First-principles data

According to PBEsol, orthorhombic Li2VSe2 (space group Fmm2) (biaxial ε∥ = +2%, (001) plane) has a longest V–neighbour distance in the first coordination sphere of 2.516 Å and a strain perpendicular to the (001) plane of -1.630 %. At the MACE-MPA-0+D3(BJ) (machine-learned potential) level, monoclinic Cd8Se3Te5 (space group Pm) (uniaxial strain ε = -2.4% along [010]) shows an average volume per atom of 32.4 Å^3/atom. At the PET-OMat-S (machine-learned potential) level, monoclinic Nb4SbAsN2 (space group Pc) shows a bulk modulus B0 of 162 GPa. At the PBE level, monoclinic AgCuAl2 (space group P2/m) shows a bulk modulus B0 of 98 GPa. According to r2SCAN+D3(BJ)-ATM, trigonal SnSi5C6 (space group P3m1) (uniaxial strain ε = -1.5% along [0001]) has an average volume per atom of 11.0 Å^3/atom. At the PBE+D3(BJ) level, hexagonal LiBaP (space group P-62m) (remark: without LO-TO splitting) shows a highest Γ-point phonon frequency of 305 1/cm. At the PBE level, Ti3W3SiGe2 (space group P-62m) shows a formation energy of -0.38 eV atom⁻¹. At the PBEsol level, Na2MgSe2 (space group Ibam) (+1.2% uniaxial strain along [001]) shows a longest Se–neighbour distance in the first coordination sphere of 3.352 Å and a mean transverse normal strain of -0.236 %.